When the band of the antisymmetric Zn-O stretch of O bonded to Al and two Zn (one mode per cell) at the reacting site after the step AlMe2* → AlMe* + Me* (earlier: AlMe3 monomer dissociates at its bond to Me) on amorphous InGaZnO4 with no adsorbates (cell area 1.2 nm²) is calculated with PBEsol (remark: not checked against measurements; one small patch, and a learned potential made the glass; the product may have lower forms; rough, from few k-points), the infrared intensity (per cell, summed over both in-plane directions) is 190 km/mol.
We ran r2SCAN on an H atom (neighbours Ga at 1.61 Å (which has 3 O), In at 2.07 Å (5 O); nearest O at 2.57 and 2.65 Å) at an O vacancy holding one H (charge 0; as H on metal; the missing O was bonded to 1 In and 2 Ga; nearest metals Ga at 1.8 Å, In at 2.1 Å, Ga at 2.8 Å, In at 3.5 Å and Ga at 3.7 Å) in amorphous ternary oxide containing indium and gallium in a mole ratio of 1 to 1 (remark: not checked against measurements; a learned potential made the glass; it may ionize in a larger cell; this form is never the stable one in HSE06) and found that its isotropic ¹H hyperfine coupling is 22.8 MHz, its principal ¹H hyperfine value (smallest in size) is 19.2 MHz, its principal ¹H hyperfine value (middle in size) is 20.5 MHz and its principal ¹H hyperfine value (largest in size) is 28.6 MHz.
We ran r2SCAN on an O atom (bonded to 1 In, 1 Ga and 1 Zn; 3.35 Å from the defect) at interstitial H (charge -1; as a hydroxyl; nearest metals Zn at 2.4 Å, Zn at 2.5 Å, Zn at 2.6 Å, Zn at 2.7 Å and In at 2.8 Å) in amorphous phase of In-Ga-Zn-O with 1:1:2 cation stoichiometry (remark: such values missed their lab check; a learned potential made the glass; it may ionize in a larger cell; metals trap two of the electrons, and in HSE06 such forms are almost never as stable as charge +1) and found that its quadrupole coupling C_Q of ¹⁷O is 4.39 MHz and its field-gradient asymmetry η is 0.64.
When the ligand transfer F* + Htfac → tfac* + HF (tfac = trifluoroacetylacetonate), which hands tfac to a top Li atom (originally bonded to 5 F) on LiF(100) surface (1.18 nm² surface cell) is calculated with r2SCAN+rVV10 (remark: the ligand ends on another atom), the zero-point correction to the reaction energy (from the separated reactants to the separated products) is -0.11 eV.
We ran r2SCAN on an O atom (bonded to 4 Zn; 3.18 Å from the defect) at interstitial H (charge +1; as a hydroxyl; nearest metals Zn at 2.3 Å, Zn at 2.4 Å, Ga at 2.5 Å, Zn at 2.5 Å and Zn at 2.5 Å) in amorphous ternary oxide containing gallium and zinc in a mole ratio of 1 to 2 (remark: not checked against measurements; a learned potential made the glass; without the cell's charged background, about 0.2 eV higher per unit of positive charge; with the core hole its sign may differ) and found that its initial-state O 1s binding-energy shift (relative to its element's mean in the defect-free film) is 0.22 eV and its initial-state O 1s binding-energy shift (relative to the same atom without the defect) is 0.21 eV.
We ran r2SCAN on an O atom (bonded to 3 In; 3.11 Å from the defect) at an O vacancy with one H 2.8 Å away (charge -1; as H on metal; the missing O was bonded to 3 In; the metals nearest to the vacant site are In at 1.9 Å, In at 2.0 Å, In at 2.5 Å, In at 3.1 Å and In at 3.2 Å) in amorphous In-Ga-Zn oxide (In:Ga:Zn = 4:2:3) (remark: not checked against measurements; a learned potential made the glass; metals trap two of the electrons, and in HSE06 such forms are almost never as stable as charge +1; without the cell's charged background, about 0.2 eV higher per unit of positive charge; with the core hole its sign may differ) and found that its initial-state O 1s binding-energy shift (relative to its element's mean in the defect-free film) is -0.35 eV and its initial-state O 1s binding-energy shift (relative to the same atom without the defect) is -0.02 eV.
When a single Ta adatom at a close-packed step of V(110) is calculated with RPBE (remark: the same calculation in r2SCAN+rVV10 missed its lab check on barriers; the adatom is metastable, as it's lower once it enters or rearranges the surface), the hopping barrier on the upper terrace is 0.220 eV, the hopping barrier along the step's foot is 0.268 eV, the barrier for descending the step by a hop, from its upper edge is 1.603 eV, the Ehrlich-Schwoebel barrier by a hop (descent saddle less terrace saddle) is 1.500 eV, the barrier for descending the step by exchange, from its upper edge is 0.103 eV and the Ehrlich-Schwoebel barrier by exchange (descent saddle less terrace saddle) is 0.000 eV.
When the reaction Hf(OiPr)2* + 2 Cl* → Hf vacancy + HfCl2(OiPr)2(g) at a top Hf atom (originally bonded to 4 O and 3 Cl) on Cl-terminated m-HfO2(-111) (9.2 Cl nm⁻²) (1.31 nm² surface cell) is calculated with rev-vdW-DF2//r2SCAN+rVV10 (remark: not checked against measurements; includes the strain of a crowded layer; may include a rearrangement of the surface), the desorption energy of the etch product is 1.69 eV.